{"compound": "Y2PtPdBi2", "space_group": "R3m, no. 160", "method": "PET-MAD-S 1.6 (machine-learned potential)", "B_0 [GPa]": 91}
{"compound": "Fe2CoNi", "space_group": "Pmmm, no. 47", "method": "PET-OMat-S (machine-learned potential)", "B_0 [GPa]": 148}
{"compound": "Mg6As2BiSb", "space_group": "Fmm2, no. 42", "method": "DFT (PBE)", "B_0 [GPa]": 38}
{"compound": "AlInO3", "space_group": "R3c, no. 161", "method": "SevenNet-l3i5+D3(BJ) (machine-learned potential)", "B_0 [GPa]": 174}
{"compound": "SnSi5", "space_group": "C2/m, no. 12", "method": "GFN1-xTB (tight binding)", "B_0 [GPa]": 81}
{"compound": "WMoO6", "space_group": "Pm, no. 6", "method": "rVV10", "B_0 [GPa]": 65}
{"compound": "Sr4SeS3", "space_group": "Pm-3m, no. 221", "method": "PET-OMAD-S+D3(BJ) (machine-learned potential)", "B_0 [GPa]": 55}
{"compound": "BaSrHgBi2", "space_group": "Ima2", "method": "MACE-MPA-0 (machine-learned potential)", "B_0 [GPa]": 25}